r2SCAN+rVV10 predicts that the etch step (*Cl)2(*N)GaCl → the surface without it + GaCl3(g) (GaCl3 leaving; once the site has reacted with 3 Cl2) on pristine GaN(10-10) (cell area 0.99 nm²) (remark: it's only for a move to another site; the saddle may be that of another motion) has a gallium–nitrogen separation in the transition state for the bond that breaks of 2.20 Å, a Cl-Ga distance at the transition state (a bond that the reaction breaks, shorter of two) of 2.31 Å and a Cl-Ga distance at the transition state (a bond that the reaction breaks, longer of two) of 4.17 Å.